DFT results

formula & system & method & remark & ΔE‡ for the hop into a neighboring W vacancy [eV] \\
\hline
Y-for-W substitution in amorphous Ta40W35Si25 & site-averaged & PBEsol on r²SCAN geometries & not checked against measurements; a learned potential made the glass; some hops end in hardly any well; only 1 site gave a value; sites were chosen for an easy hop of the host's atom & 1.50 \\
Pd-for-W substitution in amorphous W36Si14N50 & site-averaged & PBEsol on r²SCAN geometries & not checked against measurements; a learned potential made the glass; only 2 sites gave a value; sites were chosen for an easy hop of the host's atom & 1.03 \\